crystal, case, functional, remark, result
SiO2/4H-SiC structure (polar faces) after nitridation, O atom (bonded to 3 Si at 1.76 to 1.79 Å; 4.5 Å from the defect's centre; 5.4 Å into the amorphous SiO2 from the interface at the Si face (0001) of 4H-SiC) at an O vacancy (charge +2; 2.3 Å into the amorphous SiO2 from the interface at the C face (000-1) of 4H-SiC) in a stack, HSE06 ΔSCF, atoms' shifts narrowly missed their lab check; one small model of the interface; not converged with the cell's size, "ΔBE (O 1s, same atom, with defect minus without) 3.59 eV"
CH2CF2/Rh(100) adsorption system, -, rev-vdW-DF2, this method missed its lab check, "chemisorption or physisorption energy (negative if bound) -1.40 eV; formation energy relative to CH4(g), HF(g) and H2(g) 2.33 eV"